HSE06 gives a (100)-oriented surface of tetragonal ordered W0.5Mo0.5 (P4/nmm) (d_slab = 6.7 Å) (remark: doubtful: it includes the strain energy of another functional's geometry) a surface energy σ of 3.61 J/m2.
MACE-MPA-0 (machine-learned potential) predicts that a (11-20)-oriented surface of trigonal CrWCN (P3m1) (d_slab = 4.2 Å) has a surface energy σ of 2.61 J/m2.
r2SCAN predicts that a (11-20)-oriented surface of trigonal MgBeZn2Te4 (P3m1) (d_slab = 4.2 Å) has a surface energy σ of 0.23 J/m2.
PET-OMat-S (machine-learned potential) gives a (0001)-oriented surface of rhombohedral Pd3Se2 (R32) (d_slab = 10.4 Å) a surface energy σ of 0.85 J/m2.
MACE-MPA-0 (machine-learned potential) gives a (10-10)-oriented surface of hexagonal ScPtSn (P6_3mc) (d_slab = 7.8 Å) a surface energy σ of 1.39 J/m2.
PBEsol+D3 gives a (010)-oriented surface of monoclinic LaBiO2Se (P2_1/m) (d_slab = 4.1 Å) (remark: doubtful: it includes the strain energy of another functional's geometry) a surface energy σ of 0.80 J/m2.
HISS gives the (100) surface of SrMgAg5 (I-4m2) (7.2 Å film) (remark: doubtful: it includes the strain energy of another functional's geometry) a surface energy σ of 0.84 J/m2.
vdW-DF3-opt2 predicts that a (101)-oriented surface of tetragonal Hf2PdCu2 (P4/mbm) (d_slab = 12.3 Å) (remark: doubtful: it includes the strain energy of another functional's geometry) has a surface energy σ of 2.07 J/m2.
LDA gives a (11-20)-oriented surface of rhombohedral Ti2AlC (R3m) (d_slab = 9.1 Å) (remark: doubtful: it includes the strain energy of another functional's geometry) a surface energy σ of 2.68 J/m2.
BLYP gives the (001) surface of Ta3WMo8 (Immm) (4.8 Å film) (remark: doubtful: it includes the strain energy of another functional's geometry) a surface energy σ of 2.95 J/m2.
PBEsol predicts that a (0001)-oriented surface of rhombohedral Ta2W3 (R-3m) (d_slab = 13.9 Å) has a surface energy σ of 4.23 J/m2.
SevenNet-l3i5 (machine-learned potential) gives the (110) surface of rutile MgF2 (P42/mnm) (13.1 Å film) a surface energy σ of 0.57 J/m2.